Crystal, Space group, Functional, Result
Tm3Pt2Ga9, "Immm, No. 71", r²SCAN, orbital-resolved DOS at EF for Tm 5d (eV⁻¹ per Tm atom) 0.49; orbital-resolved DOS at EF for Pt 5d (eV⁻¹ per Pt atom) 0.16; orbital-resolved DOS at EF for Ga 4s (eV⁻¹ per Ga atom) 0.035; orbital-resolved DOS at EF for Ga 4p (eV⁻¹ per Ga atom) 0.16
BaIrIn4, "Pmma, No. 51", r²SCAN, orbital-resolved DOS at EF for Ba 5d (eV⁻¹ per Ba atom) 0.26; orbital-resolved DOS at EF for Ir 5d (eV⁻¹ per Ir atom) 0.29; orbital-resolved DOS at EF for In 5s (eV⁻¹ per In atom) 0.032; orbital-resolved DOS at EF for In 5p (eV⁻¹ per In atom) 0.25
Sc4NiPt2Zn, R-3m, r²SCAN, orbital-resolved DOS at EF for Sc 3d (eV⁻¹ per Sc atom) 0.63; orbital-resolved DOS at EF for Ni 3d (eV⁻¹ per Ni atom) 0.83; orbital-resolved DOS at EF for Pt 5d (eV⁻¹ per Pt atom) 0.24; orbital-resolved DOS at EF for Zn 3d (eV⁻¹ per Zn atom) 0.010
Y6Au2TeSe3, "C2/m, No. 12", r²SCAN+rVV10, orbital-resolved DOS at EF for Y 4d (eV⁻¹ per Y atom) 0.61; orbital-resolved DOS at EF for Au 5d (eV⁻¹ per Au atom) 0.080; orbital-resolved DOS at EF for Te 5s (eV⁻¹ per Te atom) 0.003; orbital-resolved DOS at EF for Te 5p (eV⁻¹ per Te atom) 0.079; orbital-resolved DOS at EF for Se 4p (eV⁻¹ per Se atom) 0.073
In3Ga2, P4/mbm, r²SCAN, orbital-resolved DOS at EF for In 5s (eV⁻¹ per In atom) 0.13; orbital-resolved DOS at EF for In 5p (eV⁻¹ per In atom) 0.28; orbital-resolved DOS at EF for Ga 4s (eV⁻¹ per Ga atom) 0.10; orbital-resolved DOS at EF for Ga 4p (eV⁻¹ per Ga atom) 0.30
Mg4Rh2AgAu, "R-3m, No. 166", r²SCAN, orbital-resolved DOS at EF for Rh 4d (eV⁻¹ per Rh atom) 0.65; orbital-resolved DOS at EF for Ag 4d (eV⁻¹ per Ag atom) 0.077; orbital-resolved DOS at EF for Au 5d (eV⁻¹ per Au atom) 0.097
La2MgCoSn, "P4/mmm, No. 123", r²SCAN, orbital-resolved DOS at EF for La 5d (eV⁻¹ per La atom) 0.41; orbital-resolved DOS at EF for La 4f (eV⁻¹ per La atom) 0.078; orbital-resolved DOS at EF for Co 3d (eV⁻¹ per Co atom) 0.21; orbital-resolved DOS at EF for Sn 5s (eV⁻¹ per Sn atom) 0.017; orbital-resolved DOS at EF for Sn 5p (eV⁻¹ per Sn atom) 0.55
MgRhCu2, "I-4m2, No. 119", r²SCAN, orbital-resolved DOS at EF for Rh 4d (eV⁻¹ per Rh atom) 0.74; orbital-resolved DOS at EF for Cu 3d (eV⁻¹ per Cu atom) 0.13
Pd6Ag5Au, Cmmm, r²SCAN, orbital-resolved DOS at EF for Pd 4d (eV⁻¹ per Pd atom) 0.48; orbital-resolved DOS at EF for Ag 4d (eV⁻¹ per Ag atom) 0.059; orbital-resolved DOS at EF for Au 5d (eV⁻¹ per Au atom) 0.11
PtTi2Te6, P-31m, r²SCAN+rVV10, orbital-resolved DOS at EF for Pt 5d (eV⁻¹ per Pt atom) 0.26; orbital-resolved DOS at EF for Ti 3d (eV⁻¹ per Ti atom) 1.25; orbital-resolved DOS at EF for Te 5s (eV⁻¹ per Te atom) 0.008; orbital-resolved DOS at EF for Te 5p (eV⁻¹ per Te atom) 0.13
Sr2Au3Zn4Ga, P-4m2, r²SCAN, orbital-resolved DOS at EF for Sr 4d (eV⁻¹ per Sr atom) 0.68; orbital-resolved DOS at EF for Au 5d (eV⁻¹ per Au atom) 0.065; orbital-resolved DOS at EF for Zn 3d (eV⁻¹ per Zn atom) 0.008; orbital-resolved DOS at EF for Ga 4s (eV⁻¹ per Ga atom) 0.064; orbital-resolved DOS at EF for Ga 4p (eV⁻¹ per Ga atom) 0.64
La2Pt2Al, C2/c, r²SCAN, orbital-resolved DOS at EF for La 5d (eV⁻¹ per La atom) 0.85; orbital-resolved DOS at EF for La 4f (eV⁻¹ per La atom) 0.092; orbital-resolved DOS at EF for Pt 5d (eV⁻¹ per Pt atom) 0.19; orbital-resolved DOS at EF for Al 3p (eV⁻¹ per Al atom) 0.48
CoRhAs, "Pnma, No. 62", r²SCAN, orbital-resolved DOS at EF for Co 3d (eV⁻¹ per Co atom) 0.81; orbital-resolved DOS at EF for Rh 4d (eV⁻¹ per Rh atom) 0.53; orbital-resolved DOS at EF for As 4s (eV⁻¹ per As atom) 0.038; orbital-resolved DOS at EF for As 4p (eV⁻¹ per As atom) 0.12
Sr2MnPt4Si3, "P-4m2, No. 115", r²SCAN, orbital-resolved DOS at EF for Sr 4d (eV⁻¹ per Sr atom) 0.34; orbital-resolved DOS at EF for Mn 3d (eV⁻¹ per Mn atom) 0.14; orbital-resolved DOS at EF for Pt 5d (eV⁻¹ per Pt atom) 0.24; orbital-resolved DOS at EF for Si 3p (eV⁻¹ per Si atom) 0.46
Zr3BiTe, "P21/m, No. 11", r²SCAN+rVV10, orbital-resolved DOS at EF for Zr 4d (eV⁻¹ per Zr atom) 0.82; orbital-resolved DOS at EF for Bi 6s (eV⁻¹ per Bi atom) 0.014; orbital-resolved DOS at EF for Bi 6p (eV⁻¹ per Bi atom) 0.12; orbital-resolved DOS at EF for Te 5s (eV⁻¹ per Te atom) 0.008; orbital-resolved DOS at EF for Te 5p (eV⁻¹ per Te atom) 0.082
Ca4MgSn3, "I4/mcm, No. 140", r²SCAN, orbital-resolved DOS at EF for Ca 3d (eV⁻¹ per Ca atom) 0.55; orbital-resolved DOS at EF for Sn 5s (eV⁻¹ per Sn atom) 0.006; orbital-resolved DOS at EF for Sn 5p (eV⁻¹ per Sn atom) 1.40